## neutral complex [Ge(H2PO4)(OH)(H2O)] in water, trigonal pyramidal, singlet, ligand bound by 1 phosphoryl O, protonated at phosphoryl O ×2; ligand, in any protonation state: phosphate
B3LYP-D4/C-PCM with 12 explicit outer waters results
avg. d(Ge–O_phosphoryl): 1.944 Å
mean Ge–OH bond distance: 1.861 Å
average Ge–OH₂ bond length: 2.135 Å
number of H-bonds donated to outer-shell waters: 4
n_HB accepted from outer-shell waters: 5